Calculated properties

orthorhombic Hf2NbWC4 in No. 59; r²SCAN; formation energy per atom: -0.71 eV atom⁻¹
monoclinic SnB4O7 in No. 13; r²SCAN; modulus of rigidity (G): 19 GPa; E: 48 GPa